DFT results

compound, case, method, remark, contribution of initial-state effects to the silicon 2p XPS shift compared with the same atom without the defect [eV], final-state (screening) contribution to the Si 2p binding energy shift relative to the same atom in the defect-free structure [eV]
Si(110)–SiO2 interface, Si atom (bonded to 4 O at 1.61 to 1.63 Å; 4.9 Å from the defect's centre; 5.0 Å into the amorphous SiO2 from the interface) at a Si dangling bond (backed by three O) (charge 0; spin moment 1 μB; 4.3 Å into the amorphous SiO2 from the interface) in a stack, PBEsol ΔSCF on HSE06 geometries, atoms' shifts narrowly missed their lab check; one small model of the interface; the frozen core made Si's shifts 12% too large in test molecules, 0.00, 0.00